Calculated properties

- a-Ga-Zn-O (cation ratio Ga:Zn = 5:1), O vacancy (charge +1; the missing O was bonded to 3 Ga; nearest metals Ga at 1.5 Å, Ga at 1.7 Å, Ga at 3.0 Å, Ga at 3.2 Å and Ga at 3.6 Å): hybrid DFT (HSE06) (remark: not checked against measurements; a learned potential made the glass) ΔE vs. the mean of the q+1 and q−1 charge states (state q never stable if ΔE > 0) 1.00 eV